DFT results

| formula | symmetry | method | result |
|---|---|---|---|
| Cs6PoO6 | R-3 | r2SCAN | number of electrons in occupied 5p states per Cs atom 5.9; DOS-weighted average of E − E_VBM over occupied Cs 5p states -8.01 eV; number of electrons in occupied 6p states per Po atom 1.4; DOS-weighted average of E − E_VBM over occupied Po 6p states -3.60 eV; number of electrons in occupied 2p states per O atom 5.2; DOS-weighted average of E − E_VBM over occupied O 2p states -0.97 eV |
| ZrFeNiAl | F-43m | r2SCAN | number of electrons in occupied 3p states per Al atom 2.5; Al 3p-band center vs. EF (occupied states) -3.03 eV |
| C8H6BrN3S | P2_1/c | r2SCAN+rVV10 | number of electrons in occupied 3p states per S atom 3.9; DOS-weighted average of E − E_VBM over occupied S 3p states -3.96 eV; number of electrons in occupied 4p states per Br atom 5.0; DOS-weighted average of E − E_VBM over occupied Br 4p states -3.08 eV |
| La2NiRu | P21/m | r2SCAN | number of electrons in occupied 4d states per Ru atom 7.5; Ru 4d-band center vs. EF (occupied states) -1.73 eV |
| C13H13NOS | Pc | r2SCAN+rVV10 | number of electrons in occupied 2p states per C atom 2.8; DOS-weighted average of E − E_VBM over occupied C 2p states -4.99 eV; number of electrons in occupied 1s states per H atom 0.6; DOS-weighted average of E − E_VBM over occupied H 1s states -6.27 eV; number of electrons in occupied 2p states per O atom 4.7; DOS-weighted average of E − E_VBM over occupied O 2p states -5.44 eV |
| Sn4SF6 | Cmc2_1 | r2SCAN+rVV10 | number of electrons in occupied 2p states per F atom 5.6; DOS-weighted average of E − E_VBM over occupied F 2p states -5.13 eV |
| Ba6IrPt2 | R-3 | r2SCAN | number of electrons in occupied 5p states per Ba atom 6.0; Ba 5p-band center vs. EF (occupied states) -14.01 eV; number of electrons in occupied 5d states per Ir atom 8.9; Ir 5d-band center vs. EF (occupied states) -1.65 eV; number of electrons in occupied 5d states per Pt atom 9.5; Pt 5d-band center vs. EF (occupied states) -2.81 eV |
| Tl2Cu2Hf3Se8 | C2/m | r2SCAN+rVV10 | number of electrons in occupied 6s states per Tl atom 1.9; DOS-weighted average of E − E_VBM over occupied Tl 6s states -4.93 eV; number of electrons in occupied 6p states per Tl atom 1.0; number of electrons in occupied 3d states per Cu atom 9.7; DOS-weighted average of E − E_VBM over occupied Cu 3d states -2.51 eV; number of electrons in occupied 5d states per Hf atom 2.7 |
| PdAuBi4 | I4/mcm | r2SCAN+rVV10 | number of electrons in occupied 6p states per Bi atom 3.1; Bi 6p-band center vs. EF (occupied states) -3.14 eV |
| SrPbSnBr6 | P4_2nm | r2SCAN+rVV10 | number of electrons in occupied 4p states per Br atom 5.5; DOS-weighted average of E − E_VBM over occupied Br 4p states -2.23 eV |
| Ta5Ru6Ga | Immm | r2SCAN | number of electrons in occupied 5d states per Ta atom 3.8; Ta 5d-band center vs. EF (occupied states) -3.59 eV; number of electrons in occupied 4d states per Ru atom 7.3; Ru 4d-band center vs. EF (occupied states) -3.48 eV; number of electrons in occupied 4s states per Ga atom 1.1; Ga 4s-band center vs. EF (occupied states) -8.15 eV |
| Cs2OsP2 | Ibam | r2SCAN+rVV10 | number of electrons in occupied 5p states per Cs atom 5.9; Cs 5p-band center vs. EF (occupied states) -10.44 eV; number of electrons in occupied 5d states per Os atom 7.1; Os 5d-band center vs. EF (occupied states) -3.80 eV; number of electrons in occupied 3p states per P atom 3.9; P 3p-band center vs. EF (occupied states) -3.60 eV |
| Ag2WS4 (silver tetrathiotungstate) | I-42m | r2SCAN+rVV10 | number of electrons in occupied 4d states per Ag atom 9.7; DOS-weighted average of E − E_VBM over occupied Ag 4d states -3.91 eV; number of electrons in occupied 5d states per W atom 4.7; number of electrons in occupied 3p states per S atom 4.5; DOS-weighted average of E − E_VBM over occupied S 3p states -3.10 eV |
| K2Mg(SeO3)2 | R-3m | r2SCAN | number of electrons in occupied 3p states per K atom 6.0; DOS-weighted average of E − E_VBM over occupied K 3p states -11.74 eV; number of electrons in occupied 4p states per Se atom 2.2; DOS-weighted average of E − E_VBM over occupied Se 4p states -4.57 eV; number of electrons in occupied 2p states per O atom 5.0; DOS-weighted average of E − E_VBM over occupied O 2p states -2.28 eV |
| CeIr3Si2 | Imma | r2SCAN | number of electrons in occupied 5d states per Ce atom 2.2; Ce 5d-band center vs. EF (occupied states) -3.25 eV; number of electrons in occupied 4f states per Ce atom 1.2; Ce 4f-band center vs. EF (occupied states) -0.52 eV; number of electrons in occupied 5d states per Ir atom 8.0; Ir 5d-band center vs. EF (occupied states) -3.47 eV |
| YTaSi | I4/mmm | r2SCAN | number of electrons in occupied 4d states per Y atom 2.1; Y 4d-band center vs. EF (occupied states) -1.81 eV; number of electrons in occupied 5d states per Ta atom 4.0; Ta 5d-band center vs. EF (occupied states) -2.00 eV; number of electrons in occupied 3p states per Si atom 3.1; Si 3p-band center vs. EF (occupied states) -2.61 eV |
| La2NiPtC | P4/mmm | r2SCAN | number of electrons in occupied 5d states per Pt atom 9.0; Pt 5d-band center vs. EF (occupied states) -3.09 eV; number of electrons in occupied 2p states per C atom 3.3; C 2p-band center vs. EF (occupied states) -3.09 eV |
| BaPdBi | P-6m2 | r2SCAN+rVV10 | number of electrons in occupied 5p states per Ba atom 6.0; Ba 5p-band center vs. EF (occupied states) -13.42 eV; number of electrons in occupied 4d states per Pd atom 9.5; Pd 4d-band center vs. EF (occupied states) -2.42 eV; number of electrons in occupied 6s states per Bi atom 1.8; Bi 6s-band center vs. EF (occupied states) -10.51 eV |
| HoInTe2 | R-3m | r2SCAN+rVV10 | number of electrons in occupied 5p states per Te atom 4.5; Te 5p-band center vs. EF (occupied states) -3.65 eV |
| AgCu2Se2 | P-3m1 | r2SCAN+rVV10 | number of electrons in occupied 4d states per Ag atom 9.9; Ag 4d-band center vs. EF (occupied states) -4.02 eV; number of electrons in occupied 3d states per Cu atom 9.6; Cu 3d-band center vs. EF (occupied states) -2.56 eV; number of electrons in occupied 4p states per Se atom 4.8; Se 4p-band center vs. EF (occupied states) -3.07 eV |
| weberite manganese pyroantimonate | - | r2SCAN+U | number of electrons in occupied 3d states per Mn atom 5.1; DOS-weighted average of E − E_VBM over occupied Mn 3d states -2.96 eV; number of electrons in occupied 5s states per Sb atom 0.6; DOS-weighted average of E − E_VBM over occupied Sb 5s states -9.66 eV; number of electrons in occupied 5p states per Sb atom 1.1; DOS-weighted average of E − E_VBM over occupied Sb 5p states -6.29 eV |
| La3CuSi2 | Pnma | r2SCAN | number of electrons in occupied 5d states per La atom 2.1; La 5d-band center vs. EF (occupied states) -1.83 eV; number of electrons in occupied 4f states per La atom 0.1; La 4f-band center vs. EF (occupied states) -1.37 eV; number of electrons in occupied 3d states per Cu atom 9.7; Cu 3d-band center vs. EF (occupied states) -3.39 eV |
| Zn2In2O5 | R3m | r2SCAN | number of electrons in occupied 3d states per Zn atom 9.9; DOS-weighted average of E − E_VBM over occupied Zn 3d states -4.13 eV; number of electrons in occupied 5s states per In atom 0.5; DOS-weighted average of E − E_VBM over occupied In 5s states -4.83 eV; number of electrons in occupied 5p states per In atom 0.7; DOS-weighted average of E − E_VBM over occupied In 5p states -3.22 eV |
| Mg5In4 | I4/mmm | r2SCAN | number of electrons in occupied 5s states per In atom 1.5; In 5s-band center vs. EF (occupied states) -5.27 eV; number of electrons in occupied 5p states per In atom 2.7; In 5p-band center vs. EF (occupied states) -3.05 eV |
| ScO2 | C2/m | r2SCAN | number of electrons in occupied 3d states per Sc atom 1.2; DOS-weighted average of E − E_VBM over occupied Sc 3d states -2.79 eV; number of electrons in occupied 2p states per O atom 4.7; DOS-weighted average of E − E_VBM over occupied O 2p states -2.75 eV |
| Sc4CBi2 | I4/mmm | r2SCAN | number of electrons in occupied 6p states per Bi atom 4.0; Bi 6p-band center vs. EF (occupied states) -3.33 eV |
| SrCu6Sn6 | Immm | r2SCAN | number of electrons in occupied 3d states per Cu atom 9.8; Cu 3d-band center vs. EF (occupied states) -3.45 eV; number of electrons in occupied 5s states per Sn atom 1.6; Sn 5s-band center vs. EF (occupied states) -7.45 eV; number of electrons in occupied 5p states per Sn atom 3.0; Sn 5p-band center vs. EF (occupied states) -3.60 eV |
| KSc(SeO4)2 | C2/m | r2SCAN | number of electrons in occupied 3p states per K atom 6.0; DOS-weighted average of E − E_VBM over occupied K 3p states -10.46 eV; number of electrons in occupied 3d states per Sc atom 1.1; DOS-weighted average of E − E_VBM over occupied Sc 3d states -3.10 eV; number of electrons in occupied 4p states per Se atom 1.4; DOS-weighted average of E − E_VBM over occupied Se 4p states -5.24 eV |
| LaIrAl5 | P4/mmm | r2SCAN | number of electrons in occupied 3p states per Al atom 2.0; Al 3p-band center vs. EF (occupied states) -3.33 eV |
| C13H9N4S3 | P-1 | r2SCAN+rVV10 | number of electrons in occupied 3p states per S atom 3.6; DOS-weighted average of E − E_VBM over occupied S 3p states -5.08 eV |
| LaCoAl | Pnma | r2SCAN | number of electrons in occupied 3p states per Al atom 2.1; Al 3p-band center vs. EF (occupied states) -2.60 eV |
| Ba2CaIn2P4 | C2/m | r2SCAN+rVV10 | number of electrons in occupied 5p states per Ba atom 6.0; DOS-weighted average of E − E_VBM over occupied Ba 5p states -13.50 eV; number of electrons in occupied 5s states per In atom 1.0; DOS-weighted average of E − E_VBM over occupied In 5s states -6.58 eV; number of electrons in occupied 5p states per In atom 1.9; number of electrons in occupied 3p states per P atom 4.4 |